First-principles data

cyclo-[CH(SiI2)CHCHCHCH] on Si-terminated NiSi2(111)
functional: optB88-vdW//rev-vdW-DF2
remark: the same calculation in rev-vdW-DF2 missed its lab check
formation energy (against HI(g), SiH4(g), CH4(g) and H2(g)): 2.37 eV

zinc-blende InAs (space group F-43m), interstitial P
functional: DD-RSH-CAM + a hydrogenic model with r2SCAN's band mass
remark: a lower state may be missing; spin-orbit coupling matters here, and is left out; this method missed its lab check
transition level above valence band (+1/0): 0.53 eV
transition level below conduction band (+1/0): 0.00 eV

NH2-covered α-cristobalite SiO2(101) (coverage 4.9 nm⁻²), reaction NH2* + aniline → NHPh* + NH3 (surface group's replacement), calculated in a cell of 1.63 square nanometers
functional: HSE06-D3(BJ)//r2SCAN+rVV10 with a ωB97M-V cluster correction
remark: not checked against measurements; the surface is metastable, as it has a lower form
adsorption energy before reaction (negative if bound): -0.76 eV
reaction energy (from the separated reactants to the separated products): -0.31 eV
reaction energy (from the separated reactants to the adsorbed products, before desorption): -0.74 eV
desorption energy of the gaseous product: 0.43 eV

clean (0001)-oriented α-Al2O3 surface, surface O atom (bonded to 3 Al, and to Zr of the adsorbate; 0.1 Å below the adsorbate-free surface's top heavy atom; one of 2 alike) beside intact adsorbed ZrCp(NMe2)3, surface coverage 0.73 nm⁻²
functional: r2SCAN+rVV10
remark: partly dissociated, with a bond stretched by over 18%; at best metastable, as a reacted form is lower
shortest bond length O-Al: 1.77 Å
longest bond length O-Al: 1.93 Å
bond length O-Zr (to the adsorbate): 2.72 Å

Ru_4 supported on single-layer h-BN, most stable configuration found, no reaction with the surface
functional: rev-vdW-DF2
remark: the same calculation in r2SCAN+rVV10 missed its lab check
binding energy per atom against isolated adatoms (positive if bound): 2.32 eV
energy to detach one atom as an isolated adatom: 3.58 eV
energy per atom relative to the bulk metal: 3.65 eV
binding energy per atom against free atoms (positive if bound): 3.51 eV
energy to split into adsorbed clusters of 2 and 2 atoms: 4.19 eV

an interstitial H2 molecule in amorphous In-Ga-Zn oxide (In:Ga:Zn = 2:3:1), Fermi level at the conduction band minimum, against H2 gas
functional: HSE06 (relaxed in HSE06)
remark: a learned potential made the glass; not checked against measurements
standard deviation over sites beside voids of the formation energy (charge 0, where H2 stays whole): 0.15 eV

transition state of the gas-phase ligand exchange SiH3N(CH3)2 + Al(CH3)3 → SiH2(CH3)(N(CH3)2) + AlH(CH3)2, on the singlet surface
functional: ωB97X-D3(BJ)
magnitude of the imaginary frequency: 164 cm-1
Si-Al distance (additional bond between the two reactants): 2.62 Å
Si-Al Mayer bond order (additional bond between the two reactants): 0.27
total Hirshfeld charge on the first reactant's atoms: -0.01 e

neutral Nb atom interacting with a neutral Sn atom in vacuum, lowest state found, referenced to the free atoms
functional: scalar-relativistic Hartree-Fock
remark: not checked against measurements
interaction energy (0.8 Å apart): 600.6 eV
interaction energy (0.9 Å apart): 371.8 eV
interaction energy (1 Å apart): 240.9 eV
interaction energy (1.1 Å apart): 161.4 eV
interaction energy (1.2 Å apart): 110.1 eV
interaction energy (1.3 Å apart): 75.36 eV

RuCp2 adsorbed on bare W(110), coverage 0.88 per nm², intact
functional: vdW-DF2
remark: partly dissociated, with a bond stretched by over 18%
shortest bond from adsorbate Ru to surface W: 2.48 Å

Si-site C near the boundary between SiO2 and polar-face 4H-SiC, in 4H-SiC, 1.4 Å from C-face SiO2/4H-SiC(000-1) interface 2, site coordinated by 4 C
functional: HSE06
remark: one site in one model; one charge is only metastable; includes a wider rearrangement of the stack; this method missed its lab check; includes rebonding
mass-weighted displacement ΔQ between the charge states (0/-2): 9.9 amu^½ Å

Rh(CH2CHCHCH)Cp adsorbed on Rh(111)
functional: r2SCAN+rVV10//rev-vdW-DF2
remark: the same calculation in rev-vdW-DF2 missed its lab check; the slab's lower magnetic state isn't used
formation energy (against Rh(s), CH4(g) and H2(g)): 8.74 eV

low-density a-InGaZnO4 (ρ = 5.24 g/cm³), O atom (bonded to 2 In and 1 Ga at 1.83 to 2.13 Å) (the higher in coupling of 2 such), non-defective cell, melt-quench realization 1
functional: r2SCAN with semicore states
remark: such values missed their lab check; a learned potential made the glass
quadrupole coupling C_Q of ¹⁷O: 4.72 MHz

cubic BAs (space group F-43m), Be dopant on a B site, 1E20 defects/cc, defect charge -1, free-carrier scattering off
functional: HSE06 (partly with r2SCAN force constants) + T-matrix and Boltzmann transport
remark: the same calculation in r2SCAN missed its lab check on dopants that give free carriers
mean phonon-defect scattering rate (1.5 THz): 0.058 ns⁻¹
mean phonon-defect scattering rate (2 THz): 0.19 ns⁻¹
mean phonon-defect scattering rate (3 THz): 1.2 ns⁻¹
mean phonon-defect scattering rate (4 THz): 8.7 ns⁻¹
mean phonon-defect scattering rate (6 THz): 31 ns⁻¹
mean phonon-defect scattering rate (8 THz): 22 ns⁻¹

the reaction Rh(CH2CHCH2)(CO)2* → Rh(CH2CHCH)(CO)2* + H* on Al/Rh-terminated RhAl(110)
functional: optB88-vdW//rev-vdW-DF2
remark: the same calculation in rev-vdW-DF2 missed its lab check
activation barrier from the adsorbed reactant: 1.19 eV
energy of the transition state relative to the gas-phase reactant: -1.70 eV

Mn substituting for Al at the (211) twin boundary in θ-CuAl2, 1.36 solutes per nm² of boundary
functional: r2SCAN + Landauer transport
remark: this method missed its lab check on pure metals' clean boundaries; may include another fault beside the boundary; what a magnetic solute adds depends strongly on the functional; may not be converged
specific resistance added to the clean boundary's: 0.11 fΩ m²
specific resistance: 1.02 fΩ m²
mean electron reflection probability: 49.3 %
Landauer conductance per area: 0.4818 ×10¹⁵ S/m²

the aqueous cleavage of the Zr-N bond of ZrF3-NHZr(OH)3 (a cluster model of the oxidised surface of a nitride of Zr) by OH⁻, 3 further explicit waters, etchant at 1 mol/L, hydrolysis
functional: LC-ωPBE-D3(BJ)/SMD//B3LYP-D4
remark: this method missed its lab check; the metal has fewer neighbors than in many solids, so may react far more easily than its film; the metal may hold too few waters; ωB97M-V's barriers on metals are below measured ones; forms with a further bridge, which can be much lower, were left out
Gibbs energy barrier at 25 °C (largest rise from the reactants or any minimum reached first): 46.0 kJ/mol
log10 of the Eyring rate per bond in s⁻¹ (25 °C, 1 mol/L of etchant): 4.7